Simulation summary

[r2SCAN+rVV10] Cu2ZnSiSSe3 (Cm), (010) surface, 11.5 Å film: computed E_gap = 1.52 eV
[PBEsol] Hf2PdH2 (I4/mmm): computed E_gap = 0.00 eV
[r2SCAN+rVV10] tetragonal Pd₁₂Zr₃Sc (P4/mmm): density of states N(E) averaged over approximately E_F ± 0.4 eV = 0.100 states/eV per atom
[HSE06] tetragonal ordered BeSn₀.₅Ge₀.₅P₂(100) surface (I4̄), 13.2 Å film (remark: doubtful: the cells may differ in a second way, such as a distortion that only some of them made, so their differences needn't come from the stated change): computed E_gap = 0.45 eV
[r2SCAN] Rb2In2As2O (C2/m): B_0 = 29 GPa
[r2SCAN] monoclinic ordered TiSi₀.₇₅Ge₀.₂₅ (P2/m): a-axis length = 4.305 Å, b = 3.644 Å, unit cell dimension c = 7.576 Å, lattice angle β of the conventional cell = 93.45 degrees
[BEEF-vdW] FeCl3 (P1), Se substituting for Cl (site 3 of 6), 1 in 24: total spin moment per cell = 1 μB, maximum site-projected spin moment = 3.660 μB
[HSE06] trigonal Cu₂CaS₂(112̄0) surface (P3̄m1), 7.7 Å film: electron affinity = 2.37 eV
[PBEsol] Ni₇Nb₆, (101̄1)-cut slab, about 8 Å thick, with Ti for the outermost Nb: work function φ = 4.21 eV
[optB88-vdW] tetragonal Al₅IrHf (P4/mmm), neutral Hf-on-Ir antisite defect, 56-atom cell, from the pure elements (remark: doubtful: it includes the strain energy of another functional's geometry): E_f = 4.76 eV
[r2SCAN] tetragonal Ga₂PdCaGe(100) surface (I4mm), 6.2 Å film: surface energy γ = 0.98 J/m^2
[Stillinger-Weber (force field)] trigonal ordered Cd₀.₇₅Hg₀.₂₅S₀.₅Te₀.₅ (P3m1): Voigt–Reuss–Hill shear modulus = 23.59 GPa, Young's modulus (Voigt–Reuss–Hill average) = 60.88 GPa, elastic constant C11 = 76.18 GPa, elastic constant C12 = 31.46 GPa, elastic constant C13 = 32.32 GPa, elastic constant C33 = 92.91 GPa